- rhombohedral La1 O6 Ra2 Sb1 (R-3), -1.5% uniaxial strain along [11-20]: HSE06 theoretical band gap 5.6 eV
- monoclinic Al2 In1 N4 Sc1 (P2/m): optB86b-vdW (remark: doubtful) mean electron effective mass 0.57 electron masses
- rhombohedral Al1 Ba1 Cu2 (R-3m): AM05 volume 22 Å³ per atom
- monoclinic Ge1 Li2 S1 Se3 Sn1 (Cm), -1.6% biaxial strain in the (100) plane: PBE0 theoretical smallest direct gap 3.124 eV
- TaV₂ Laves phase (Fd-3m), -1.6% biaxial strain in the (111) plane: PET-MAD-S 1.6 (machine-learned potential) (remark: without LO-TO splitting) highest zone-center phonon frequency 339 cm⁻¹
- orthorhombic Co3 Cu1 Ti4 (Pmmm): EAM (force field) lowest optical phonon at the zone centre (negative if imaginary) 19.67 cm⁻¹
- tetragonal Au2 Ti5 V1 (P-4m2): HSE06 density of states within about 0.2 eV of the Fermi level 0.461 states/eV per atom
- orthorhombic Al2 S2 Se2 Sr1 (Cccm): CAM-B3LYP theoretical band gap 7.4 eV
- RbPbSbBr6 (P312): HSE06 highest zone-centre vibration of the computed cell 157.5 cm⁻¹
- CdSiAsP (I212121), on the lattice of ZnSiAsP: PBEsol (remark: doubtful) mean electronic relative permittivity 11.83, long-wavelength refractive index (mean over directions) 3.440
- tetragonal As1 Cd2 I1 (I-42d): PBEsol formation energy -0.3 eV per atom
- Ta2Nb2CN (P3m1), -2% biaxial strain in the (0001) plane: PET-MAD-S 1.6 (machine-learned potential) (remark: without LO-TO splitting) highest zone-center phonon frequency 603 cm⁻¹
- monoclinic F6 In2 Zr1 (C2/m), +2% uniaxial strain along [100], other dimensions held: PET-MAD-S 1.6 (machine-learned potential) energy relative to the unstrained cell 0.967 meV/atom, uniaxial stress, positive in tension 0.762 GPa
- beta-tin, -1.2% uniaxial strain along [100]: r²SCAN (remark: without LO-TO splitting) highest zone-center phonon frequency 126 cm⁻¹ [observed: unstrained Sn (β-Sn, I41/amd): highest zone-centre phonon = 132.5 cm⁻¹ (Γ5 mode, neutron scattering)]
- CuPt-ordered Ga₀.₅Al₀.₅As: HSE06 theoretical smallest direct gap 1.764 eV
- monoclinic Nb1 Ta8 Zr3 (C2/m): PBEsol volume 19 Å³ per atom
- Ti5Ru (P4/mmm): vdW-DF3-opt2 density of states within about 0.2 eV of the Fermi level 1.388 states/eV per atom
- rhombohedral Ag1 Sn3 (R-3m): r²SCAN volume 26 Å³ per atom
- orthorhombic Au1 Se3 Sr1 Y1 (Cmcm): r2SCAN+SOC formation energy -1.7 eV per atom
- rhombohedral C2 Mg1 Mn1 O6 (R-3): M08-SO largest spin moment on one atom 4.598 μB
- tetragonal Al1 Hg2 Li1 Se4 (I-4): HSE06 theoretical band gap 1.8 eV
- blue gold (AuIn₂), +1.6% uniaxial strain along [111], other dimensions held: HSE06 density of states within about 0.2 eV of the Fermi level 0.310 states/eV per atom, mean Fermi velocity 13.66 10⁵ m/s, energy relative to the unstrained cell 1.031 meV/atom, uniaxial stress, positive in tension 0.623 GPa
- tetragonal Bi1 Ti2 (I4/mmm), +1% biaxial strain in the (100) plane: PBEsol density of states within about 0.2 eV of the Fermi level 1.245 states/eV per atom, energy relative to the unstrained cell 1.307 meV/atom, mean in-plane stress, positive in tension 0.917 GPa
- trigonal Cd1 Se3 Zn2 (P31m), on the lattice of CdZn2S3: HSE06 theoretical band gap 2.5 eV
- SrAu2InSn (Imm2): r²SCAN theoretical band gap 0.0 eV
- tetragonal ordered Sr₀.₈Ba₀.₂S (I4/mmm): r²SCAN lowest optical phonon at the zone centre (negative if imaginary) 48.09 cm⁻¹, mean lattice thermal conductivity at 300 K 6.050 W/(m K), lattice thermal conductivity across the c axis at 300 K 6.760 W/(m K), mean lattice thermal conductivity at 300 K with a single isotope of each element 6.082 W/(m K)
- monoclinic ordered Zr₀.₅Ti₀.₅Se₂ (P2/m): LDA (remark: without LO-TO splitting) highest zone-center phonon frequency 289 cm⁻¹
- ScPO4 (Cmmm): HSE06 theoretical smallest direct gap 3.075 eV
- rhombohedral Br5 Cu1 Li4 (R3m): vdW-DF-cx hole mass (harmonic mean over directions) 1.148 m_e
- rhombohedral Al2 In2 P1 Sb3 (R3m), -2% biaxial strain in the (0001) plane: r²SCAN volume 29 Å³ per atom
- triclinic Au6 Cu1 Zn2 (P-1): PET-MAD-S 1.6 (machine-learned potential) (remark: doubtful) volume 16 Å³ per atom
- orthorhombic O4 Sc4 Si1 Sn1 (Cmmm): r²SCAN volume 16 Å³ per atom